Simulation summary

[r2SCAN+rVV10] hydroxylated wurtzite ZnO(10-10), with 3.0 terminal OH, 3.0 bridging OH and 3.0 H2O per nm², etch step *Zn + *OH + HI(g) → *Zn-I + H2O(g) (HI turning OH into H2O), 1.34 nm² cell: Δμ per cell along the outward normal (final minus initial surface, any gaseous product removed) = -0.26 e Å
[r2SCAN+rVV10] α-cristobalite SiO2(101) with 4.9 single silanols per nm², reaction O-Zr(C5H5)(NMe2)2* + OH → O-Zr(C5H5)(NMe2)(NMeCH2)* + H2O (hydrogen abstraction by a radical; following O-H* + ZrCp(NMe2)3 → O-Zr(C5H5)(NMe2)2* + HNMe2; the grafted Zr is bonded to one O of the surface), 1.63 nm² cell: Δμz per cell (z outward, surface after the step minus surface before, any gaseous product removed) = -0.03 e Å
[r2SCAN+rVV10] (OH + H)/Si0.5Ge0.5(100) (one Si–OH and one Ge–H per dimer, alternate sides of the row), etch step (*Ge)2(*GeH)Si(OH) + H2O(g) + H2O(g) → (*Ge)2Si(OH)2 + *GeH2 + H2O(g) (H2O breaking the Si-Ge dimer bond, with a second H2O as the proton's relay), at the Si that starts bonded to O at 1.66, Ge at 2.39, Ge at 2.39 and Ge at 2.46 Å, whose 2.46 Å bond breaks, 1.22 nm² cell (remark: one random arrangement of the alloy): change Δp in the outward component of the cell's electric dipole moment from the starting surface to the activated complex = 0.21 e Å, partial atomic charge (Hirshfeld) of the reacting Ge in the transition structure = -0.09 e, partial atomic charge (Hirshfeld) of the reacting Si in the transition structure = 0.28 e, Δμ per cell along the outward normal (final minus initial surface, any gaseous product removed) = -0.16 e Å
[r2SCAN+rVV10] Ge(100)-(2×1), with one H on each dimer atom, etch step (*Ge)Ge(OH)3 + H2O(g) → *GeH + Ge(OH)4(g) (H2O breaking the last Ge-Ge back bond; once the site has reacted with 2 H2O), 1.28 nm² cell: change Δp in the outward component of the cell's electric dipole moment from the starting surface to the activated complex = -0.19 e Å, partial atomic charge (Hirshfeld) of the reacting O in the transition structure = -0.14 e, partial atomic charge (Hirshfeld) of the reacting H in the transition structure = 0.12 e
[r2SCAN+rVV10] a-InGaZnO4 slab with a surface OH concentration of 6.9 per nm², reaction O-H* + SnMe(NMe2)3 → O-SnMe(NMe2)2* + HNMe2 (first ligand exchange), 1.16 nm² cell (remark: one patch of a glass that a learned potential made): Δμz per cell (z outward, surface after the step minus surface before, any gaseous product removed) = 0.22 e Å
[r2SCAN+rVV10] β-Si3N4(0001) with 6.0 OH and 6.0 NH per nm², etch step (*N)2Si(OH)2 + H2O(g) + H2O(g) → (*N)Si(OH)3 + *NH + H2O(g) (H2O breaking the Si-N back bond, with a second H2O as the proton's relay; once the site has reacted with 1 H2O; the site also has a dative bond to *NH2), 1.50 nm² cell (remark: includes the relief of any strain from the step before; the surface is metastable, as it has a lower form): Δμ per cell along the outward normal (final minus initial surface, any gaseous product removed) = 0.03 e Å